Calculated properties

When monoclinic zinc scandium sulfide ZnSc6S4 (C2/m, #12) (spin-orbit: if heavy) is calculated with isotropic Eliashberg theory in r²SCAN, the r2SCAN-based isotropic Migdal–Eliashberg critical temperature corrected for spin-orbit interaction where applicable is 0.0 K.